First-principles data

Formula, Symmetry, System, Functional, Remark, Only stable charge state q [e]
GeSi3, P-4m2, "Mo_Si, at the 1c lattice site of an ordered alloy, surrounded by 4 silicon atoms averaging 2.36 Å from the site", DD-RSH-CAM, this method missed its lab check, 0.00
In3AlAs4, P-43m, "Er on In's site, an ordered alloy", r2SCAN+rVV10 with HSE06 band edges, -, 0.00
sinoite (disilicon dinitride oxide), -, Ar_i, r2SCAN with HSE06 band edges, the carriers may be the host's own; a lower state may be missing; a further charge may be stable, 0.00
InAl3P4, P-43m, "Er on In's site, an ordered alloy", r2SCAN with HSE06 band edges, -, 0.00
Ga3AlP4, P-43m, "Gd_Al, chemically ordered alloy", HSE, -, 0.00
cristobalite-like GeSe2, I-42d, interstitial Li, HSE, the carriers may be the host's own; a lower state may be missing; a further charge may be stable; this method missed its lab check, 1
luzonite-type Ga3AlAs4, -, "Gd_Al, chemically ordered alloy", DD-RSH-CAM, -, 0.00